First-principles data

* TaSn₂S₄Se₂ [C2/m, No. 12]: rVV10 density of states within about 0.4 eV of the Fermi level 0.306 states/eV per atom
* Hf₂Ti₃C₄ [C2/m, No. 12]: r²SCAN density of states within about 0.4 eV of the Fermi level 0.257 states/eV per atom
* Heusler Co2MnGa [Fm-3m], Pt substituting for Co, 1 in 16: GGA-PBEsol density of states within about 0.4 eV of the Fermi level 0.635 states/eV per atom, spin polarisation near the Fermi level 58.63 %, net spin moment of the cell 33.53 μB, largest spin moment on one atom 2.727 μB
* Sr₂PdCu₄Sb₃ [P-4m2, No. 115], neutral Sr self-interstitial (Srᵢ), 30-site supercell: HSE12 density of states within about 0.4 eV of the Fermi level 0.183 states/eV per atom
* Co₂Ni₃Al₅ [P4/mmm, No. 123], neutral Ni vacancy defect (VNi) (site 2 of 2), 40-site supercell: optB88-vdW density of states within about 0.4 eV of the Fermi level 0.495 states/eV per atom
* Fe₆CoPt [I4/mmm, No. 139]: GGA-PBEsol density of states within about 0.4 eV of the Fermi level 0.765 states/eV per atom, spin polarisation near the Fermi level -36.17 %, largest spin moment on one atom 2.752 μB
* V₆PtNi [Pm-3, No. 200], Li on the Ni site (Li_Ni), 1 out of 4: GGA-PBEsol density of states within about 0.4 eV of the Fermi level 1.210 states/eV per atom
* LaSn₂Sb [P4/mmm, No. 123], As on the Sb site (AsSb), 1 out of 8: r²SCAN+D3(BJ) density of states within about 0.4 eV of the Fermi level 0.548 states/eV per atom
* LaAu₄ZnAl₂ [R-3m, No. 166], Ga on the Zn site (GaZn), 1 out of 4: HSE density of states within about 0.4 eV of the Fermi level 0.345 states/eV per atom
* W2Ir9Pt [P4/mmm], neutral Ir-on-Pt antisite, 48-atom cell: r²SCAN density of states within about 0.4 eV of the Fermi level 0.638 states/eV per atom
* Y₈Bi₃SbTe₄ [R-3m, No. 166]: GGA-PBEsol density of states within about 0.4 eV of the Fermi level 0.410 states/eV per atom
* Ba₂IrZnN [P4/mmm, No. 123], Cu on the Zn site (CuZn), x_Cu = 16.7%: GGA-PBEsol density of states within about 0.4 eV of the Fermi level 0.500 states/eV per atom
* HfTa₇C₈ [P2/m, No. 10], neutral Hf-on-Ta antisite defect (HfTa) (site 5 of 5), 32-site supercell: r²SCAN density of states within about 0.4 eV of the Fermi level 0.280 states/eV per atom
* FeCo₂Ni [P3m1, No. 156], Zn on the Co site (ZnCo) (site 2 of 6), x_Zn = 16.7%: GGA-PBEsol (remark: doubtful) density of states within about 0.4 eV of the Fermi level 1.165 states/eV per atom, spin polarisation near the Fermi level -24.96 %, net spin moment of the cell 11.54 μB, largest spin moment on one atom 2.250 μB
* TiW₄CN₄ [Amm2, No. 38], neutral N vacancy defect (VN) (site 4 of 4), 50-site supercell: r²SCAN+SOC density of states within about 0.4 eV of the Fermi level 0.370 states/eV per atom
* FePt₃ [P4/mmm, No. 123], W on the Fe site (WFe), 1 out of 8: r²SCAN+rVV10 density of states within about 0.4 eV of the Fermi level 0.687 states/eV per atom, spin polarisation near the Fermi level -4.77 %, net spin moment of the cell 5.194 μB, largest spin moment on one atom 3.618 μB
* Y₄SiSeS₂ [P2/m, No. 10], N on the S site (NS) (site 1 of 2), x_N = 12.5%: r²SCAN density of states within about 0.4 eV of the Fermi level 0.295 states/eV per atom
* RuPtAl₄ [R-3m, No. 166], Hg on the Al site (HgAl) (4-fold site), 1 out of 16: r²SCAN density of states within about 0.4 eV of the Fermi level 0.399 states/eV per atom
* Sr2Ga3 [Cmcm], neutral Sr vacancy (7-fold site), 50-atom cell: GGA-PBEsol density of states within about 0.4 eV of the Fermi level 0.640 states/eV per atom
* L12 titanium trialuminide, Hf on the Ti site (HfTi), 1 out of 8: HSE density of states within about 0.4 eV of the Fermi level 0.435 states/eV per atom
* AgCu₃ [P4/mmm, No. 123], neutral Ag vacancy defect (VAg), 32-site supercell: r²SCAN+SOC density of states within about 0.4 eV of the Fermi level 0.287 states/eV per atom
* La3CrO [Pm-3m]: DFT-LDA density of states within about 0.4 eV of the Fermi level 1.075 states/eV per atom, spin polarisation near the Fermi level 5.41 %, largest spin moment on one atom 3.909 μB
* Cu₂ZrTe₃ [C2/m, No. 12], Br on the Te site (BrTe) (next to 2 Cu and 2 Zr), 1 out of 12: HSEsol density of states within about 0.4 eV of the Fermi level 0.181 states/eV per atom
* Hf₂Nb₂TiC₅ [R3m, No. 160], neutral Hf vacancy defect (VHf) (site 2 of 2), 40-site supercell: r²SCAN-L density of states within about 0.4 eV of the Fermi level 0.240 states/eV per atom
* Ti₂GaC MAX phase [P6₃/mmc, No. 194], W on the Ga site (WGa), 1 out of 8: r²SCAN density of states within about 0.4 eV of the Fermi level 0.495 states/eV per atom
* CuO [P42/mmc], P substituting for O, 25% P: HSE density of states within about 0.4 eV of the Fermi level 0.215 states/eV per atom
* AlSnS₂ [R-3m, No. 166], neutral interstitial C (Cᵢ), 28-site supercell: GGA-PBEsol density of states within about 0.4 eV of the Fermi level 0.132 states/eV per atom
* hexagonal zirconium monoxide, Ag on the Zr site (AgZr) (6-fold site), 1 out of 18: SOGGA density of states within about 0.4 eV of the Fermi level 0.255 states/eV per atom
* Si₁₁C [P-4m2, No. 115], neutral interstitial Cu (Cuᵢ), 48-site supercell: r²SCAN density of states within about 0.4 eV of the Fermi level 0.105 states/eV per atom
* Sc₅SnBi₄ [I4/m, No. 87], Pb on the Bi site (PbBi), 1 out of 12: r²SCAN density of states within about 0.4 eV of the Fermi level 0.362 states/eV per atom
* MgRuIrSn [F-43m, No. 216]: r²SCAN density of states within about 0.4 eV of the Fermi level 0.398 states/eV per atom
* MnFe₃Ni₂ [P4mm, No. 99]: AM05 density of states within about 0.4 eV of the Fermi level 1.213 states/eV per atom, spin polarisation near the Fermi level -39.42 %, largest spin moment on one atom 3.051 μB